First-principles data

La3LuS4TeSe [No. 1] was studied in optB88-vdW (remark: doubtful: it includes the strain energy of another functional's geometry), where its ΔH_mix relative to Lu4S4TeSe (C2/m) and La4S4TeSe (C2/m) equals 19.26 meV/atom.